Task: estimate the r2SCAN+rVV10 result for zinc blende AlN with In on 25% of the cation sites (stress-free, one quasi-random Al36In12N48 cell).
Answer: volume per cation site 23.00 Å³

Task: estimate the r2SCAN+rVV10 result for Pca2₁ ZrO2 with 6.25% Gd on cation sites, compensated by vacancies on 1.56% of O sites ((001) film, -3% biaxial strain, Zr30Gd2O63 SQS cell, homogeneous polarization switching via Pbcm with O crossing the cation planes) (remark: 4f levels left out).
Answer: volume per cation site (at the transition state) 33.04 Å³ and calculated band gap (at the transition state) 3.69 eV

Q: What does r2SCAN+rVV10 give for AlN (wurtzite), Zn content 25% and Hf content 25% of cation sites (σ = 0, Al24Zn12Hf12N48 SQS (one configuration), homogeneous P reversal, wurtzite → h-BN-like → inverted wurtzite)?
A: The volume per cation site (at the transition state) is 22.57 Å³, the c/a ratio (at the transition state) is 1.274 and the calculated band gap (at the transition state) is 1.33 eV.

Task: estimate the r2SCAN+rVV10 result for Ti-doped polar orthorhombic Hf0.5Zr0.5O2 (Pca2₁) with Ti on 6.25% of cation sites (coherent with the (001) plane of the polar phase at -3% biaxial strain, in its own most stable orientation, one SQS supercell (Hf15Zr15Ti2O64)).
Answer: volume per cation site 32.76 Å³ and mean in-plane stress (positive if tensile) -4.6 GPa

Task: estimate the r2SCAN+rVV10 result for Pca2₁ ZrO2 with 3.12% Sr on cation sites, compensated by vacancies on 1.56% of O sites ((111) layer biaxially strained by +3%, one Zr31SrO63 quasirandom cell, no configurational averaging).
Answer: volume per cation site 35.22 Å³, mean polar displacement of the anions from their fluorite sites 0.227 Å and mean in-plane stress (positive if tensile) 7.5 GPa

Q: What does r2SCAN+rVV10 give for AlN in the flat-layer P6_3/mmc-type hexagonal structure (planarity imposed), 16.7% of cation sites occupied by B (+2% biaxial strain relative to the wurtzite phase's (0001) plane, one Al40B8N48 SQS cell)?
A: The volume per cation site is 18.95 Å³, the c/a ratio is 1.500 and the mean in-plane stress (positive if tensile) is -6.6 GPa.

Task: estimate the r2SCAN+rVV10 result for polar orthorhombic (Pca21) ZrO2 with Al on 6.25% of the cation sites and F on 3.12% of the anion sites (mechanically free, single SQS configuration Zr30Al2O62F2, uniform polarization flip, spacer layers turn polar and polar layers turn into spacers).
Answer: volume per cation site (at the transition state) 33.92 Å³ and calculated band gap (at the transition state) 4.58 eV

Q: What does r2SCAN+rVV10 give for cation-deficient wurtzite Al0.67Sc0.33N with 4.17% of cation sites vacant to compensate Ti on 12.5% of cation sites (σ = 0, Al24Sc16Ti6N48 SQS (one configuration), homogeneous P reversal, wurtzite → h-BN-like → inverted wurtzite)?
A: The volume per cation site (at the transition state) is 22.51 Å³, the c/a ratio (at the transition state) is 1.285 and the calculated band gap (at the transition state) is 1.74 eV.

Task: estimate the r2SCAN+rVV10 result for Pca2₁ HfO2 with 9.38% Ba on cation sites, compensated by vacancies on 4.69% of O sites (zero stress, one Hf29Ba3O61 special quasirandom structure (SQS)) (remark: a more distorted form of the stress-free polar phase is lower).
Answer: volume per cation site 34.22 Å³ and mean polar displacement of the anions from their fluorite sites 0.283 Å

Task: estimate the r2SCAN+rVV10 result for Pca2₁ HfO2 with 3.12% Mg on cation sites, compensated by vacancies on 1.56% of O sites ((111) film, biaxial strain ε = -2%, one Hf31MgO63 quasirandom cell, lowest-lying unconstrained +P to −P path found, 32 f.u.).
Answer: volume per cation site (at the transition state) 32.66 Å³ and calculated band gap (at the transition state) 4.30 eV

Q: What does r2SCAN+rVV10 give for zincblende GaN with 4.17% Nd cation substitution (zero stress, one Ga46Nd2N48 special quasirandom structure (SQS))?
A: The volume per cation site is 23.22 Å³.

Task: estimate the r2SCAN+rVV10 result for cadmium-doped ZnO, rocksalt phase, doping level 16.7% of cation sites (zero stress, one Zn40Cd8O48 special quasirandom structure (SQS)).
Answer: volume per cation site 20.38 Å³

Q: What does r2SCAN+rVV10 give for polar orthorhombic (Pca21) HfO2 with Sc on 3.12% of the cation sites and Ta on 3.12% of the cation sites (mechanically free, single SQS configuration Hf30ScTaO64, uniform polarization flip, spacer layers turn polar and polar layers turn into spacers)?
A: The volume per cation site (at the transition state) is 35.08 Å³ and the calculated band gap (at the transition state) is 4.77 eV.

Task: estimate the r2SCAN+rVV10 result for Pca2₁ Hf0.5Zr0.5O2 with 12.5% Bi on cation sites, compensated by vacancies on 3.12% of O sites (stress-free, single Hf14Zr14Bi4O62 special quasirandom structure, lowest-barrier path found without constraints for polarization reversal in 32 formula units).
Answer: volume per cation site (at the transition state) 34.74 Å³ and calculated band gap (at the transition state) 2.97 eV

Task: estimate the r2SCAN+rVV10 result for Ca:HfO2 in the antipolar Pbca phase, 9.38 cation% Ca, with compensating V_O on 4.69% of O sites (zero stress, one Hf29Ca3O61 special quasirandom structure (SQS)).
Answer: volume per cation site 33.43 Å³

Q: What does r2SCAN+rVV10 give for antipolar orthorhombic (Pbca) Hf0.5Zr0.5O2 with Sc on 12.5% of the cation sites and Nb on 12.5% of the cation sites (stress-free, one quasi-random Hf12Zr12Sc4Nb4O64 cell)?
A: The volume per cation site is 32.76 Å³.

Task: estimate the r2SCAN+rVV10 result for tetragonal P42/nmc HfO2 with Si substituting 18.8% of the cations (zero stress, one Hf26Si6O64 special quasirandom structure (SQS)) (remark: the tetragonal cell is distorted, and is tetragonal only on average).
Answer: volume per cation site 32.35 Å³

Q: What does r2SCAN+rVV10 give for polar orthorhombic (Pca21) HfO2 with La on 3.12% of the cation sites and F on 1.56% of the anion sites (zero stress, one Hf31LaO63F special quasirandom structure (SQS))?
A: The volume per cation site is 33.51 Å³ and the mean polar displacement of the anions from their fluorite sites is 0.286 Å.

Q: What does r2SCAN+rVV10 give for tetragonal P42/nmc HfO2 with Sn substituting 6.25% of the cations (coherent with the (111) plane of the polar phase at +2% biaxial strain, in its own most stable orientation, one SQS supercell (Hf30Sn2O64)) (remark: the tetragonal cell is distorted, and is tetragonal only on average)?
A: The volume per cation site is 33.59 Å³ and the mean in-plane stress (positive if tensile) is 1.3 GPa.

Task: estimate the r2SCAN+rVV10 result for cation-deficient wurtzite Zn0.67Mg0.33O with 4.17% of cation sites vacant to compensate Y on 8.33% of cation sites (zero stress, one Zn26Mg16Y4O48 special quasirandom structure (SQS)).
Answer: volume per cation site 23.85 Å³, c/a ratio 1.582 and mean internal parameter u 0.3840

Q: What does r2SCAN+rVV10 give for polar orthorhombic (Pca21) ZrO2 with In on 6.25% of the cation sites and Nb on 6.25% of the cation sites (zero stress, one Zr28In2Nb2O64 special quasirandom structure (SQS))?
A: The volume per cation site is 33.81 Å³ and the mean polar displacement of the anions from their fluorite sites is 0.285 Å.

Q: What does r2SCAN+rVV10 give for layered hexagonal (held flat) Al0.75Sc0.25N with Ga on 16.7% of the cation sites (clamped to the wurtzite phase's (0001) plane at 0% biaxial strain, one quasi-random Al28Sc12Ga8N48 cell)?
A: The volume per cation site is 20.57 Å³, the c/a ratio is 1.413 and the mean in-plane stress (positive if tensile) is -26.9 GPa.

Task: estimate the r2SCAN+rVV10 result for gallium-doped tetragonal ZrO2 (space group P42/nmc) with Ga on 6.25% of its cation sites and compensating vacancies on 1.56% of its O sites (coherent with the (111) plane of the polar phase at +1% biaxial strain, in its own most stable orientation, one SQS supercell (Zr30Ga2O63)).
Answer: volume per cation site 33.77 Å³ and mean in-plane stress (positive if tensile) 2.6 GPa

Q: What does r2SCAN+rVV10 give for polar orthorhombic (Pca21) HfO2 with Ce on 6.25% of the cation sites ((001) film at 0% biaxial strain, one quasi-random Hf30Ce2O64 cell, uniform polarization reversal through the tetragonal structure)?
A: The volume per cation site (at the transition state) is 33.66 Å³ and the calculated band gap (at the transition state) is 2.67 eV.